DFT results

formula  symmetry  method  Drude plasma frequency [eV]  rms band velocity at the Fermi level [×10⁵ m/s]  ρλ [×10⁻¹⁶ Ω m²]  ħω_p,min [eV]  ω_p,max [eV]  ρλ product along the best axis [×10⁻¹⁶ Ω m²]
La5Co2In  Immm  DFT-r2SCAN  3.09  3.15  17.8  2.38  3.70  12.6
Sr2MgGa3Ge4  P-4m2  DFT-r2SCAN  5.42  10.1  18.4  1.58  6.54  13.0